crystal & space group & case & functional & calculated E_gap [eV] \\
\hline
tetragonal Co2SrAs2 & No. 139 & strained +6.75% in shear between [001] and [110] & PBE & 0.0 \\
rhombohedral Al2Cs2SO3 & No. 166 & - & HSE06@PBE & 4.7 \\